Simulation summary

Ru (P6_3/mmc), solute element Al at the (0001)-oriented free surface, unreconstructed, with the B step (close-packed, with a triangular microfacet), on the vicinal (01-19) surface with terraces 10.5 Å wide on average, between A and B steps in turn, one Al per 8.1 Å of step, with Al as an adatom on the terrace, in an fcc hollow by DFT-PBEsol (remark: not checked against measurements; on a coarse k-mesh) -> relative energy (lowest-energy terrace adatom site set to zero) 0.15 eV